First-principles data

monoclinic NaSbP₂Se₆ (P2₁)
functional: r2SCAN+rVV10
static relative permittivity: 16.6

monoclinic Ga₂BeO₄ (P2₁/m)
functional: r²SCAN
static relative permittivity: 7.5

monoclinic ScTeCl (C2/m)
functional: r2SCAN+rVV10
static relative permittivity: 11.5

RbHgScSe3 (Cmcm)
functional: r2SCAN+rVV10
static relative permittivity: 24.3

cubic Rb₂SiF₆ (rubidium silicofluoride) (Fm3̄m)
functional: r2SCAN+rVV10
static relative permittivity: 4.3

tetragonal BeZn₃Te₄ (I4̄2m)
functional: r2SCAN+rVV10
static relative permittivity: 9.9

hexagonal perovskite Nb₄Ba₅O₁₅
functional: r²SCAN
static relative permittivity: 73.1
experiment: static permittivity = 40 (ceramic, at microwave frequencies)

rhombohedral Bi₂Pb₃Se₆ (R3̄m)
functional: r2SCAN+rVV10
static relative permittivity: 85.5

protoenstatite (magnesium metasilicate)
functional: r²SCAN
static relative permittivity: 6.6
experiment: MgSiO3 (phase not stated): static permittivity = 6 (ceramic, at 1 MHz)

monoclinic InCs₃F₆ (P2₁/c)
functional: r²SCAN
static relative permittivity: 7.6

MgBeF4 (I-4)
functional: r²SCAN
static relative permittivity: 2.6

tetragonal V₂O₅ (divanadium pentoxide) (P4/n)
functional: r²SCAN
static relative permittivity: 31.5
experiment: V2O5 (Pmmn): static permittivity = 13.84

tetragonal LiAlI₄ (lithium aluminum iodide) (I4̄)
functional: r2SCAN+rVV10
static relative permittivity: 4.7

triclinic BiPS₄ (bismuth tetrathiophosphate) (P1̄)
functional: r2SCAN+D4
static relative permittivity: 21.6

orthorhombic AlIn₂NaTe₄ (I222)
functional: r2SCAN+rVV10
static relative permittivity: 39.1

orthorhombic S₂I₂ (Aea2)
functional: r²SCAN
static relative permittivity: 13.2